Computed values

amorphous InGaZnO4 of low density (4.75 g/cm³), O atom (bonded to 2 In, 1 Ga and 1 Zn; 3.80 Å from the defect) at an O vacancy holding one H (charge +1; as H on metal; the missing O was bonded to 2 In and 1 Ga; nearest metals Ga at 1.9 Å, In at 2.4 Å, In at 2.9 Å, Zn at 3.3 Å and Zn at 4.0 Å) by r²SCAN (remark: such values missed their lab check; a learned potential made the glass) -> ¹⁷O C_Q -2.96 MHz, EFG tensor asymmetry 0.87